Simulation summary

Cu2Be (P-62m), no spin by r2SCAN -> mass density 7.37 g/cm3, E_coh per atom 3.92 eV/atom, N(EF) 0.22 per eV per atom
G-La2Si2O7 (P21/c) by r2SCAN -> mass density 4.69 g/cm3, energy above the lowest-energy combination of other phases 5 meV per atom, E_coh per atom 6.86 eV/atom; vs measured: density = 4.85 g/cm³ (monoclinic)
K₂Ba₃Se₃S₃ (Pmm2, No. 25) by r²SCAN+rVV10 -> mass density 3.81 g/cm3, E_coh per atom 4.06 eV/atom
CsMgPtF₅ (Imma, No. 74) by r2SCAN -> mass density 5.67 g/cm3, energy above the lowest-energy combination of other phases 94 meV per atom, E_coh per atom 4.25 eV/atom
KFeP (P4/nmm, No. 129), non-spin-polarized by r2SCAN -> mass density 2.78 g/cm3, E_coh per atom 3.34 eV/atom, N(EF) 0.52 per eV per atom
GdLuO₂Te (Cmce, No. 64) by r2SCAN -> mass density 8.61 g/cm3, energy above the lowest-energy combination of other phases 3 meV per atom, E_coh per atom 6.43 eV/atom
Pb₃Ga₁₀GeO₂₀ (C2/m, No. 12) by r2SCAN -> mass density 6.42 g/cm3, energy above the lowest-energy combination of other phases -6 meV per atom, E_coh per atom 4.80 eV/atom
FeV(BO3)2 (R-3) by r²SCAN+U -> mass density 4.14 g/cm3, energy above the lowest-energy combination of other phases 0 meV per atom